Calculated properties

Compound  System  Method  Remark  Result
elemental silicon  defect pair of a substitutional In dopant and a substitutional B dopant (In<sub>Si</sub>–B<sub>Si</sub>), charge -1, C3v symmetry, local vibrational mode: the only one, 2-fold degenerate  r2SCAN  -  harmonic vibrational wavenumber 660 1/cm; harmonic frequency calculated in the 64-atom host supercell with one k-point 651 1/cm; ω<sub>harm</sub> (defect B: ¹¹B → ¹⁰B) 686 1/cm
α-quartz SiO2(0001) with 9.7 geminal silanols per nm²  band of the O-H stretch of hydrogen-bonded OH bonded to Si (the higher in wavenumber of 2 such; 7 modes per cell), 1.4 nm² cell  r2SCAN+rVV10  such values missed their lab check in r2SCAN+rVV10  mean harmonic wavenumber weighted by IR intensity 3563 1/cm; harmonic wavenumber with deuterium substituted for hydrogen 2596 1/cm
hydroxylated (0001) surface of α-Al<sub>2</sub>O<sub>3</sub> at a bridging OH coverage of 15.3 nm⁻²  band of the bend of OH bonded to two Al (the 3rd highest in wavenumber of 3 such; one mode per cell) at the reacting site after the step O-H* + Hf(OMe)4 → O-Hf(OMe)3* + MeOH, 1.4 nm² cell  rev-vdW-DF2  such values missed their lab check in r2SCAN+rVV10; the product may have lower forms  ω<sub>harm</sub> 1006 1/cm
β-phase Si<sub>3</sub>N<sub>4</sub> (0001) surface with areal densities of 6.0 NH<sub>2</sub>/nm² and 6.0 NH/nm²  band of the twist of NH2 bonded to Hf and Si (mixed with the rock of NH2 bonded to Hf and Si; 2 modes per cell) at the reacting site after the step N-H* + Hf(OMe)4 → N-Hf(OMe)3* + MeOH, 1.5 nm² cell  rev-vdW-DF2  such values missed their lab check in r2SCAN+rVV10; the product may have lower forms  mean harmonic wavenumber weighted by IR intensity 930 1/cm
4H-carborundum  defect pair of the H interstitial and a P dopant on a Si site (H<sub>i</sub>–P<sub>Si</sub>), 4H polytype, charge 0, Cs symmetry, local vibrational mode: the 3rd highest of 5  RPBE at r2SCAN's lattice  -  harmonic vibrational wavenumber 1334 1/cm
monoclinic hafnium dioxide  defect pair of the N interstitial and a Ti dopant on a Hf site (N<sub>i</sub>–Ti<sub>Hf</sub>), charge +3, C1 symmetry, local vibrational mode: the 2nd highest of 2  PBEsol at r2SCAN's lattice  its lab check passed, but had no case like this; the structure may be metastable in r2SCAN; may lie within the host's longitudinal optical band  harmonic frequency calculated in the 96-atom host supercell 845 1/cm